Calculated properties

| Crystal | Symmetry | System | Functional | Remark | Result |
|---|---|---|---|---|---|
| otherwise bare anatase TiO$_2$(001) slab carrying 10.9 adsorbed HF per nm² | - | reaction HF(g) → HF(surface, split or whole), 1.28 nm² cell | rev-vdW-DF2//r2SCAN+rVV10 | not checked against measurements; a rebuilt layer, which a real surface needn't reach; the starting surface has a lower form | avg. reaction energy, zero to current coverage -1.30 eV; ΔE$_r$ averaged over the coverage interval starting at 7.0 nm⁻² and ending at this coverage -0.99 eV |
| non-crystalline In–Ga–Zn oxide with [In]:[Ga]:[Zn] = 2:3:1 | - | Ga atom (bonded to 4 O; to 5 O without the defect; 2.10 Å from the defect) at an O vacancy (charge +2; the missing O was bonded to 2 In and 2 Ga; nearest metals Ga at 2.1 Å, In at 2.3 Å, Ga at 2.4 Å, In at 2.7 Å and Ga at 3.3 Å) | LAK on r2SCAN geometries | such values missed their lab check; a learned potential made the glass; the sign means little, as η is near 1 | ⁷¹Ga quadrupole coupling constant (C_Q) 17.3 MHz |
| cleavage of the Ge–Se bond by HCl in water for the GeH$_2$(OH)-SeGeH$_3$ cluster model of GeSe | - | 3 further explicit waters, etchant at 1 mol/L, its parts already together, associative path | ωB97M-V/SMD//B3LYP-D4 | this method missed its lab check | G$_{rel}$ of the reactant complex (RC) at 25 °C, with the infinitely separated reactants set to zero 12.8 kJ mol⁻¹; ΔG(INT) vs. separated reactants (adduct, 25 °C) 37.9 kJ mol⁻¹; ΔG of TS2 vs. separated reactants (Ge–Se cleavage, 25 °C) 57.3 kJ mol⁻¹; Gibbs free energy of the product complex relative to the separated reactants at 25 °C 25.5 kJ mol⁻¹ |
| beta-Si$_3$N$_4$ | - | C$_\text{N}$-V$_\text{N}$, on the N site with 3 Si neighbours at a mean 1.74 Å and the N site with 3 Si neighbours at a mean 1.74 Å, net spin 0 μB at charge -2 and 1 μB at charge -3 | HSE | the pair isn't bound at some charges; such values missed their lab check | Franck–Condon shift d$_{FC}$ in charge state -2, from the geometry of charge state -3 0.90 eV; S (q = -2, from the q = -3 geometry) 15; effective vibrational energy ħΩ of the charge -2 state along the -2/-3 configuration coordinate 54 meV; Franck–Condon shift d$_{FC}$ in charge state -3, from the geometry of charge state -2 0.79 eV; S (q = -3, from the q = -2 geometry) 13; effective vibrational energy ħΩ of the charge -3 state along the -2/-3 configuration coordinate 50 meV |
| Zr substituting for Al at the Σ5 (210)[001] symmetric tilt grain boundary in CsCl-type NiAl | - | one Zr atom per 0.37 nm² of boundary, pulled along its normal at 0 K with the lateral lattice held, 88-site bicrystal 5.7 Å across at its narrowest with boundaries 14 Å apart, strain counted from the clean bicrystal's length, tension positive | GGA-PBEsol | - | tensile stress at 0% strain -1.5 GPa; tensile stress at 3% strain 5.4 GPa; tensile stress at 6% strain 10.5 GPa; tensile stress at 9% strain 14.7 GPa; tensile stress at 12% strain 18.2 GPa; tensile stress at 15% strain 19.6 GPa |
| amorphous In-Zn oxide (In:Zn = 1:1) | - | O atom (bonded to 3 In and 1 Zn; 2.37 Å from the defect) at an O vacancy with one H 4.6 Å away (charge -1; as H on metal; the missing O was bonded to 3 In and 1 Zn; the metals nearest to the vacant site are In at 1.7 Å, In at 2.3 Å, In at 2.5 Å, In at 2.5 Å and Zn at 3.5 Å) | r²SCAN | such values missed their lab check; a learned potential made the glass; it may ionize in a larger cell; metals trap two of the electrons, and in HSE06 such forms are almost never as stable as charge +1 | ¹⁷O quadrupolar coupling constant C_Q -2.63 MHz; electric field gradient asymmetry parameter 0.75 |
| the gas-phase protolysis In(CH3)F2 + HF → InF3 + CH4 | - | - | PBE0-D3(BJ)//ωB97X-D3(BJ) | - | enthalpy change of the reaction at 298 K -24.8 kJ mol⁻¹ |
| N substituting for O near the a-HfO$_2$/a-In$_3$GaZn$_2$O$_8$ interface | - | 6.4 Å into the amorphous In3GaZn2O8 from interface 1, at a site bonded to 1 Ga + 2 In + 1 Zn | TASK | one site in one model; shallow levels aren't counted; includes a wider rearrangement of the stack; a more oxidized form may be more stable; its depth differs with its charge | thermodynamically stable charge state with E$_F$ at the valence band maximum of amorphous In$_3$GaZn$_2$O$_8$ 5 e; stable charge state with the Fermi level at the conduction band minimum of a-In$_3$GaZn$_2$O$_8$ -1 e |
| *CH$_3$CH(CH$_3$)OH → *CH$_3$CH(CH$_2$)OH + *H on CH$_2$CHCH$_2$*-precovered Mo(110), 2.7 CH$_2$CHCH$_2$* nm⁻² | - | 1.12 nm² cell | RPBE//rev-vdW-DF2 | the reactant is unbound in this method, so this means little | E$_{TS}$ − E$_{IS}$, with the adsorbed reactant as initial state 1.25 eV |
| the aqueous cleavage of the Si-O bond of Si(GeH3)3-OH (a cluster model of SiGe) by acid hydrolysis with H3O⁺ | - | 3 further explicit waters, etchant at 1 mol/L, associative path | B3LYP-D4/C-PCM | this method missed its lab check; probably too high, as the hydronium must stay beside the bond | free energy difference at 25 °C between the two points that fix the ωB97M-V barrier (upper minus lower) 71.1 kJ mol⁻¹ |
| Al(CH3CH(CH2)CH3)2(acac) adsorbed on Al/Cu-terminated θ-CuAl2(101) | - | acac: acetylacetonate | rev-vdW-DF2 | this method missed its lab check | surface binding energy of the adsorbate, E$_b$ (negative if bound) -1.21 eV; formation energy relative to Al(s), CH$_4$(g), H$_2$O(g) and H$_2$(g) 7.34 eV |
| non-crystalline In–Ga–Zn oxide with [In]:[Ga]:[Zn] = 1:3:6 | - | O atom (of a hydroxyl; neighbours Ga at 1.86 Å (which has 4 O), Zn at 1.97 Å (4 O); H at 1.018 Å; 1.02 Å from the defect) at interstitial H (charge +1; as a hydroxyl; nearest metals Ga at 2.2 Å, Zn at 2.3 Å, Zn at 2.3 Å, Zn at 2.7 Å and Zn at 2.8 Å) | HSE06 ΔSCF on r2SCAN geometries | a learned potential made the glass; includes a lasting rearrangement of the glass; without the cell's charged background, about 0.2 eV higher per unit of positive charge | O 1s core-level binding energy shift relative to the O average in the defect-free film 1.18 eV |
| t-ZrO$_2$ (P42/nmc) with 1.56% C on the anion sites and 1.56% compensating O vacancies (per O site) | - | stress-free, Zr32CO62 cell | r2SCAN+rVV10 | this method missed its lab check | energy relative to the polar orthorhombic Pca2_1 phase 2.4 meV per formula unit |
| TiN | Fm-3m | Ga migration by the interstitial mechanism | r²SCAN | - | q$_{Bader}$(Ga) at the transition state 1.11 e; magnetic moment of Ga at the transition state 0 Bohr magnetons; defect relaxation volume in the saddle-point configuration 22.4 Å3; d$_{min}$(Ga-N) at the TS 1.79 angstrom; d$_{min}$(Ga-Ti) at the TS 2.13 angstrom |
| second intermediate in the aqueous cleavage of the Si-H bond of SiH(GeH3)2-H (a cluster model of SiGe) by OH⁻ with N(CH3)4⁺ | - | 3 further explicit waters, etchant at 1 mol/L, its parts already together, associative path; at this point: with the bond broken and a new group on the center | ωB97M-V/SMD//B3LYP-D4 | - | intrinsic atomic orbital partial charge on the central silicon atom 0.75 e; IAO partial charge of the leaving hydrogen atom -0.50 e; Wiberg bond index of the newly formed Si–O bond 0.79 |
| amorphous In-Ga-Zn oxide (In:Ga:Zn = 3:2:1) | - | In atom (bonded to 5 O; to 6 O without the defect; 3.45 Å from the defect) at an O vacancy with one H 6.8 Å away (charge +1; as H on metal; the missing O was bonded to 2 In, 1 Ga and 1 Zn; the metals nearest to the vacant site are Zn at 1.9 Å, In at 1.9 Å, Ga at 2.3 Å, In at 2.5 Å and In at 3.4 Å) | r²SCAN | not checked against measurements; a learned potential made the glass; includes a lasting rearrangement of the glass; without the cell's charged background, about 0.2 eV higher per unit of positive charge; with the core hole its sign may differ | initial-state In 1s core-level shift (CLS) from the mean In binding energy in the defect-free film 0.24 eV; initial-state chemical shift of the In 1s XPS binding energy from the same atom's defect-free value 0.01 eV |
| the gas-phase dissociative ionization e⁻ + triaz → CH3CHNNNCH(CH3)2⁺ + CH3 + 2 e⁻ | - | parent molecule: the neutral radical of the 1,3-diisopropyltriazenido ligand | CCSD(T)//ωB97X-D3(BJ) | not checked against measurements | E$_{th}$ (thermochemical, 0 K) 9.31 eV |
| ZrO$_2$ (Pca2₁) | - | clamped to the polar phase's (101) plane at +3% biaxial strain, in its own lowest orientation | GGA-PBEsol | not checked against measurements | relative energy (polar Pca2_1 film = 0) 0.0 meV per formula unit |
| hexagonal La2O3 | P-3m1 | F on O's site next to Zr on La's site, in its lowest form at each charge | DD-r2SCAN | the supercell may bias an open shell's anisotropy; not checked against measurements | lowest principal value of the force dipole tensor at defect charge q = +1, Fermi level at the top of the valence band (positive when it dilates the crystal) -6.0 eV; intermediate principal value of the elastic dipole tensor (positive = expansive) for charge state +1, Fermi level at the VBM -1.5 eV; largest eigenvalue of the defect force-dipole tensor at charge +1, with the Fermi level at the valence band edge (positive when the defect expands the lattice) 0.0 eV |
| gas-phase reaction BBr3 + (CH3)2NNH2 → BBr2NHN(CH3)2 + HBr | - | - | ωB97X-D3(BJ) | - | d(B-Br) for the reacting bond of reactant 1 1.89 angstrom; Mayer bond order (MBO) of the reactive B–Br bond in the first reactant 1.38; atomic charge of B in the first reactant from Hirshfeld population analysis 0.09 e; d(H–N) of the reacting bond in the second reactant 1.01 angstrom; second-reactant Mayer bond order for the H–N bond that undergoes reaction 0.99 |
| amorphous indium-gallium oxide (1:2 In:Ga) | - | O atom (bonded to 3 In; 2.79 Å from the defect) at interstitial H (charge +1; as a hydroxyl; nearest metals In at 2.5 Å, In at 2.5 Å, In at 2.7 Å, Ga at 2.7 Å and Ga at 2.7 Å) | HSE06 on r2SCAN geometries | such values missed their lab check; a learned potential made the glass | ¹⁷O quadrupolar coupling constant C_Q 5.52 MHz |
| one Cl atom replacing one O atom in amorphous Ga-Zn oxide (Ga:Zn atomic ratio 2:1) | - | at an O site originally bonded to Ga at 1.83 Å, Ga at 1.84 Å, Zn at 2.02 Å | HSE | a learned potential made the glass; not checked against measurements; one site in one model; includes a lasting rearrangement of the glass | O-vacancy filling reaction energy vs. ½Cl$_2$ (q$_{empty}$ = 0, q$_{filled}$ = +1, E$_F$ at CBM, favorable below zero) -1.59 eV; O-vacancy filling reaction energy vs. ½Cl$_2$ (q$_{empty}$ = +2, q$_{filled}$ = +1, E$_F$ at CBM, favorable below zero) -3.05 eV |
| wurtzite GaN | P63mc | Li on Ga's site next to Mg on Ga's site, net spin 2 μB at charge +1 and 1 μB at charge 0 | DD-r2SCAN | the same atoms are lower as another defect | total mass-weighted distortion ΔQ (+1/0) 2.18 amu^½ Å; largest atomic displacement between the +1 and 0 charge states 0.13 angstrom |
| CF on clean monoclinic HfO$_2$($\bar{1}$11) | - | coverage 0.76 per nm², intact | RPBE-D3//r2SCAN+rVV10 | not checked against measurements; at best metastable, as a reacted form is lower in r2SCAN+rVV10; a bond of the surface opens | adsorption energy, negative when adsorption is favourable -2.25 eV |